## ZB Ga₀.₇₅Sc₀.₂₅N containing 4.17% indium (cation basis), stress-free, one quasi-random Ga34Sc12In2N48 cell
DFT (PBEsol) results
remark: not checked against measurements
lattice constant a: 4.605 Å